DFT results

An In atom (bonded to 4 O; 3.98 Å from the defect) at an O vacancy (charge 0; the missing O was bonded to 2 Ga and 1 Zn; nearest metals Zn at 1.5 Å, Ga at 1.5 Å, Ga at 2.6 Å, In at 3.3 Å and In at 3.8 Å) in InGaZnO4 in a low-density amorphous state at 5.24 g/cm³ was studied in HSE06 on r²SCAN geometries (remark: such values missed their lab check, which had only other elements; a learned potential made the glass; includes a lasting rearrangement of the glass), where its ¹¹⁵In nuclear quadrupole coupling constant (C_Q) equals 359 MHz.